First-principles data

formula	symmetry	case	functional	remark	result
2H-MoS2	-	Re_Mo–C_S, 2H polytype, at the measured lattice, charge 0, Cs symmetry, local vibrational mode: the 2nd highest of 3	DFT (PBEsol)	-	harmonic wavenumber 597 cm⁻¹
OH-terminated α-cristobalite SiO2(101) with 4.9 single Si-OH groups per nm²	-	band of the bend of OH bonded to Hf and Si (mixed with the Hf-O stretch of OH bonded to Hf; the lower in wavenumber of 2 such; one mode per cell) at the reacting site after the step Hf-O-H* + InMe3 → Hf-O-InMe2* + CH4 (earlier: HfCl4 binds at O-H and loses Cl as HCl, then H2O replaces the grafted group's Cl with OH, releasing HCl (three times)), cell covering 1.6 square nanometres	r2SCAN+rVV10	such values missed their lab check in r2SCAN+rVV10; the product may have lower forms; less sure, as it couples to atoms that were held	harmonic wavenumber 568 cm⁻¹
bare Ru(0001) surface	-	band of the in-plane vibration of H bonded to three Ru (the lower in wavenumber of 2 such; 3 modes per cell) at the reacting site after the step SiH3* → SiH2* + H* (earlier: SiH4 dissociates at its bond to H), cell covering 1.0 square nanometres	r2SCAN+rVV10	such values missed their lab check in r2SCAN+rVV10; other bonds also changed, which the equation doesn't show; the product may have lower forms	intensity-weighted mean harmonic frequency 692 cm⁻¹; harmonic wavenumber after deuteration (H → D) 490 cm⁻¹
bare Ir(111) surface	-	band of the C-C stretch of CH bonded to two C and Ir (mixed with the C-C stretch of C bonded to three C; one mode per cell) at the reacting site after the step Pt(MeCp)Me3 → Pt(MeCp)Me2* + Me*, cell covering 1.0 square nanometres	r2SCAN+rVV10	such values missed their lab check in r2SCAN+rVV10; other bonds also changed, which the equation doesn't show; the product may have lower forms	harmonic wavenumber 1323 cm⁻¹
(0001) face of beta-Si3N4 carrying 6.0 NH2 sites and 6.0 NH sites per nm²	-	band of the rock of NH2 bonded to Si (3 modes per cell) at the reacting site before the step N-H* + Si(nPr)(OMe)3 → N-Si(nPr)(OMe)2* + MeOH, cell covering 1.5 square nanometres	DFT (PBEsol)	such values missed their lab check in r2SCAN+rVV10	intensity-weighted mean harmonic frequency 869 cm⁻¹
bare Cu(111) surface	-	band of the C-H stretch of CH3 bonded to N (mixed with the symmetric C-H stretch of CH3 bonded to Si; 2 modes per cell) at the reacting site after the step SiMe3(NMe2) → SiMe3* + NMe2*, cell covering 0.9 square nanometres	rev-vdW-DF2	such values missed their lab check in r2SCAN+rVV10; the product may have lower forms	intensity-weighted mean harmonic frequency 2901 cm⁻¹
bare (110) facet of InP	-	band of the antisymmetric Si-C stretch of CH3 bonded to Si (mixed with the rock of CH3 bonded to Si; one mode per cell) at the reacting site after the step SiMe3(NMe2) → SiMe3* + NMe2*, cell covering 1.5 square nanometres	rev-vdW-DF2	the product may have lower forms	harmonic wavenumber 670 cm⁻¹
amorphous InGaZnO4 slab bearing 6.9 OH per square nanometer of surface	-	band of the bend of OH bonded to two Zn (the lower in wavenumber of 2 such; one mode per cell) at the reacting site before the step O-SiH3* + H2O → O-SiH2(OH)* + H2 (earlier: SiH3(NiPr2) binds at O-H and loses NiPr2 as HNiPr2), cell covering 1.2 square nanometres	r2SCAN+rVV10	such values missed their lab check in r2SCAN+rVV10; one small patch, and a learned potential made the glass	harmonic wavenumber 680 cm⁻¹; harmonic wavenumber after deuteration (H → D) 500 cm⁻¹
(110)-oriented silicon with hydrogen surface termination outside the reaction site	-	band of the antisymmetric deformation of SiH3 bonded to Ge (mixed with the antisymmetric deformation of SiH3 bonded to Si; 2 modes per cell) at the reacting site after the step Si2H6(g) → SiH3* + SiH3* (at two bonded surface atoms (bare Si and bare Ge)), cell covering 1.3 square nanometres	r2SCAN+rVV10	the product may have lower forms	intensity-weighted mean harmonic frequency 948 cm⁻¹; harmonic wavenumber after deuteration (H → D) 678 cm⁻¹
hydroxylated monoclinic ZrO2(001), with 7.5 bridging OH per nm²	-	band of the symmetric Mo-O stretch of O bonded to Mo and two Zr (mixed with the skeletal bend at Zr bonded to seven O; skeletal bend at Zr bonded to six O; one mode per cell) at the reacting site after the step O-H* + MoO2Cl2 → O-MoO2Cl* + HCl, 1.1 nm² cell	rev-vdW-DF2	such values missed their lab check in r2SCAN+rVV10; the product may have lower forms; less sure, as it couples to atoms that were held	harmonic wavenumber 624 cm⁻¹
α-GaN	-	N_i–Fe_Ga, charge 0, Cs symmetry, local vibrational mode: the 3rd highest of 4, in a phonon gap	RPBE at r2SCAN's lattice	its lab check passed, but had no case like this	harmonic wavenumber 473 cm⁻¹
zinc-blende ZnSe	-	N_Se–Cl_Se, charge 0, Cs symmetry, local vibrational mode: the highest of 4, mainly a stretch of Zn-N	r2SCAN meta-GGA	-	harmonic wavenumber 594 cm⁻¹; ω_harm (64-site cell, 1 k-point) 596 cm⁻¹; harmonic vibrational frequency with the defect's ¹⁴N replaced by ¹⁵N 576 cm⁻¹
diamond-cubic Ge	Fd-3m	Bi_Ge–B_Ge, at the measured lattice, charge 0, C3v symmetry, local vibrational mode: the highest of 2, 2-fold degenerate	DFT (PBEsol)	-	ω_harm (64-site cell, 1 k-point) 538 cm⁻¹
zinc-blende GaAs	F-43m	Li_i–Zn_Ga, charge 0, C2v symmetry, local vibrational mode: the 2nd highest of 3	HSE06 at r2SCAN's lattice	-	ω_harm (64-site cell, 1 k-point) 379 cm⁻¹
c-BN	-	H_i–Si_B, charge 0, C3v symmetry, local vibrational mode: the 2nd highest of 2, 2-fold degenerate	RPBE at r2SCAN's lattice	-	harmonic wavenumber 1812 cm⁻¹
B3 AlAs	-	C_As, charge -1, Td symmetry, local vibrational mode: the highest of 4, 3-fold degenerate	PBEsol at r2SCAN's lattice	-	ω_harm (64-site cell, 1 k-point) 608 cm⁻¹
bare Rh(111) surface	-	band of the rock of NH2 bonded to two Rh (2 modes per cell) at the reacting site after the step N2H4 → NH2* + NH2* (N2H4 dissociates at its N-N bond), cell covering 1.0 square nanometres	rev-vdW-DF2	such values missed their lab check in r2SCAN+rVV10; the product may have lower forms	intensity-weighted mean harmonic frequency 634 cm⁻¹
bare Al(111)	-	band of the antisymmetric N-C stretch of CH3 bonded to N (mixed with the rock of CH3 bonded to N; the higher in wavenumber of 2 such; one mode per cell) at the reacting site before the step SiMe3* → SiMe2* + Me* (earlier: SiMe3(NMe2) dissociates at its bond to NMe2), 1.1 nm² cell	DFT (PBEsol)	such values missed their lab check in r2SCAN+rVV10	harmonic wavenumber 1110 cm⁻¹
hydroxylated α-Al2O3(0001), with 15.3 bridging OH per nm²	-	band of the antisymmetric Ru-C stretch of C bonded to O and Ru (mixed with the skeletal bend at C bonded to three C and Ru; the higher in wavenumber of 2 such; one mode per cell) at the reacting site after the step Ru(dmbd)(CO)3 → Ru(dmbd)(CO)2* + CO (dmbd = 2,3-dimethylbutadiene), 1.4 nm² cell	r2SCAN+rVV10	such values missed their lab check in r2SCAN+rVV10; the product may have lower forms	harmonic wavenumber 505 cm⁻¹
HfO2	Pca21	Ti on Hf's site next to interstitial H, charge -2, C1 symmetry, local vibrational mode: the highest of 3	RPBE at r2SCAN's lattice	-	harmonic wavenumber 1573 cm⁻¹
bixbyite Sc2O3	-	N_O–N_O, charge +2, C2 symmetry, local vibrational mode: the only one, mainly a stretch of N-N	PBEsol at r2SCAN's lattice	its lab check passed, but had no case like this	harmonic wavenumber 1455 cm⁻¹
cubic Y2O3	-	Si_Y–Hf_Y, charge 0, C1 symmetry, local vibrational mode: the 3rd highest of 3	r2SCAN meta-GGA	its lab check passed, but had no case like this	harmonic wavenumber 705 cm⁻¹; ω_harm (defect ²⁸Si → ³⁰Si) 700 cm⁻¹
4H-SiC	P63mc	O_i–C_i, 4H polytype, charge -1, Cs symmetry, further mode above the host's phonon bands: the 2nd highest of 2, largest on a C with 4 Si as neighbours	r2SCAN meta-GGA	-	harmonic wavenumber 994 cm⁻¹
hydroxylated hexagonal La2O3(0001), with 10.0 OH per nm²	-	band of the bend of OH bonded to three La (the highest in wavenumber of 4 such; one mode per cell) at the reacting site before the step O-H* + O-HfCl3* → (O)2HfCl2* + HCl (earlier: HfCl4 binds at O-H and loses Cl as HCl), 1.2 nm² cell	rev-vdW-DF2	such values missed their lab check in r2SCAN+rVV10; one of several forms of this termination	harmonic wavenumber 697 cm⁻¹
zinc-blende GaSb	-	Te_Sb–Si_Sb, charge 0, Cs symmetry, local vibrational mode: the highest of 3	HSE06 at r2SCAN's lattice	-	ω_harm (64-site cell, 1 k-point) 365 cm⁻¹
HfZrO4	Pc	F on O's site next to Si on Hf's site, polar orthorhombic phase, Hf and Zr in alternate (001) planes, charge +1, at a 3-fold site of O, C1 symmetry, local vibrational mode: the highest of 3	HSE06 at r2SCAN's lattice	its lab check passed, but had no case like this	harmonic wavenumber 987 cm⁻¹
(10-10) surface of AlN with one OH group bonded to each outermost aluminum and one hydrogen atom to each outermost nitrogen	-	band of the rock of CH3 bonded to Si (mixed with the antisymmetric Si-C stretch of CH3 bonded to Si; the lower in wavenumber of 2 such; 2 modes per cell) at the reacting site after the step O-H* + SiMe3(NMe2) → O-SiMe3* + HNMe2, cell covering 0.9 square nanometres	DFT (PBEsol)	the product may have lower forms	intensity-weighted mean harmonic frequency 727 cm⁻¹